Calculated properties

Task: estimate the HSE06 result for Co replacing Ti (CoTi) in anatase (TiO2) (charge +2, spin 3/2, about C1 symmetry, nucleus: Ti with 6 O at 1.86 to 2.32 Å, 3.13 Å from the atom with the most spin) (remark: hardly checked against measurements for such a metal; a lower, rearranged state exists).
Answer: A_iso(⁴⁷Ti) 0.98 MHz and A_dip(⁴⁷Ti) (A∥ = A_iso + 2A_dip) -0.08 MHz

Task: estimate the PBEsol on HSE06 geometries result for Ti on Hf's site in HfO2 (Pca21) (charge +1, spin 1/2, about C1 symmetry, nucleus: Ti with 7 O at 1.89 to 2.26 Å, part of the defect, 2.14 Å from the atom with the most spin) (remark: transition-metal guests' couplings missed their lab check; a lower, rearranged state exists; much of the isotropic part may be the PAW potential's error; the electron may be partly the host's own; the orbital term is left out, and may be large).
Answer: A_iso(⁴⁷Ti) 2.81 MHz

Q: What does HSE06 give for interstitial H paired with Ti replacing Ga (H_i–Ti_Ga) in beta-Ga2O3 (charge +1, spin 1/2, on the Ga site with 6 O at a mean 2.00 Å, about C1 symmetry, nucleus: Ti with 6 O at 1.95 to 2.21 Å, part of the defect and with the most spin) (remark: transition-metal guests' couplings missed their lab check; much of the isotropic part may be the PAW potential's error; the orbital term is left out, and may be large)?
A: The A_iso(⁴⁷Ti) is 45.0 MHz.

Q: What does DD-PBE0 on HSE06 geometries give for Ca on Al's site next to Ti on Al's site in wurtzite AlN (P63mc) (charge -1, spin 1/2, about Cs symmetry, nucleus: Ti with 4 N at 1.90 to 2.05 Å, part of the defect and with the most spin) (remark: transition-metal guests' couplings missed their lab check; much of the isotropic part may be the PAW potential's error; the orbital term is left out, and may be large)?
A: The A_iso(⁴⁷Ti) is 36.3 MHz.